Computed values

crystal & space group & functional & formation energy from the elements [eV/atom] \\
\hline
TiNi$_{6}$Al & Fm-3m & r²SCAN & -0.43 \\
RbGeICl$_{2}$ & Cm & r²SCAN & -1.28 \\
KCrO$_{2}$ & P6$_{3}$/mmc & r²SCAN+rVV10 & -2.21 \\
Li$_{8}$B$_{2}$N$_{4}$(CN$_{2}$) & C2/m & r²SCAN+rVV10 & -0.89 \\
Ba$_{2}$EuI$_{6}$ & R-3 & GGA-PBE & -1.75 \\
LaScNi$_{4}$ & F-43m & GGA-PBEsol & -0.39 \\
AcPtSb & F-43m & optB86b-vdW & -1.03 \\
Cs$_{3}$BiCl$_{6}$ & P2$_{1}$/c & r²SCAN+rVV10 & -1.94 \\